Simulation summary

| Compound | Space group | Case | Functional | Remark | Result |
|---|---|---|---|---|---|
| diamond cubic Si | Fd-3m | Sb on Si's site next to interstitial F, net spin 0 μB at charge +2 and 1 μB at charge +1 | DD-r2SCAN | one charge is never the lowest (negative U); the pair isn't bound at some charges; such values missed their lab check | energy released on relaxing charge state +2 from the equilibrium geometry of charge state +1 to its own 0.23 eV; Huang-Rhys parameter for charge state +2, from the relaxed geometry of charge state +1 8.2; effective phonon energy ħΩ in charge state +2, along the +2/+1 configuration coordinate 28 meV; effective phonon energy ħΩ in charge state +1, along the +2/+1 configuration coordinate 15 meV; FWHM at 0 K of the luminescence from hole capture by a centre of charge +1 0.20 eV |
| ferroelectric orthorhombic hafnia | - | Oᵢ, total spin moment of 1 μB in the -1 charge state and 0 μB in the -2 charge state | HSE06 | one charge is never the lowest (negative U); such values missed their lab check | energy released on relaxing charge state -1 from the equilibrium geometry of charge state -2 to its own 1.46 eV; Huang-Rhys parameter for charge state -1, from the relaxed geometry of charge state -2 46; effective phonon energy ħΩ in charge state -1, along the -1/-2 configuration coordinate 28 meV; energy released on relaxing charge state -2 from the equilibrium geometry of charge state -1 to its own 1.85 eV; Huang-Rhys parameter for charge state -2, from the relaxed geometry of charge state -1 52; effective phonon energy ħΩ in charge state -2, along the -1/-2 configuration coordinate 32 meV |
| 4H-SiC | P63mc | vacancy of C next to interstitial H, on the quasi-cubic site of C, net spin 1 μB at charge 0 and 0 μB at charge -1 | DD-r2SCAN | such values missed their lab check | energy released on relaxing charge state 0 from the equilibrium geometry of charge state -1 to its own 0.49 eV; Huang-Rhys parameter for charge state 0, from the relaxed geometry of charge state -1 9.8; effective phonon energy ħΩ in charge state 0, along the 0/-1 configuration coordinate 44 meV; energy released on relaxing charge state -1 from the equilibrium geometry of charge state 0 to its own 0.43 eV; Huang-Rhys parameter for charge state -1, from the relaxed geometry of charge state 0 8.6; effective phonon energy ħΩ in charge state -1, along the 0/-1 configuration coordinate 44 meV |
| α-aluminum oxide | - | Ga_{Al}–Hᵢ center, spin state with total moment 0 μB for defect charge +1 and 1 μB for defect charge 0, metastable form of the defect at charge 0 | HISS | one charge is never the lowest (negative U); from an extrapolated curve; such values missed their lab check | energy released on relaxing charge state 0 from the equilibrium geometry of charge state +1 to its own 2.00 eV; Huang-Rhys parameter for charge state 0, from the relaxed geometry of charge state +1 35 |